First-principles data

[HSE06 hybrid DFT] near-interface Si dangling-bond defect (two Ge neighbors, one O neighbor) in HfO2/SiO2/strained Si0.75Ge0.25(001) (lattice-matched in plane to Si), 0.4 Å into the Si0.75Ge0.25 from interface 4, the lower (001) face of Si0.75Ge0.25 against SiO2, total charge +1, reaction: Si-H → bare Si + H on a nearby anion (remark: one path at one site in one model; the products have a lower arrangement; this method missed its lab check): final-state total energy relative to the neutral passivated site plus a hole at the Si0.75Ge0.25 valence-band edge = 2.38 eV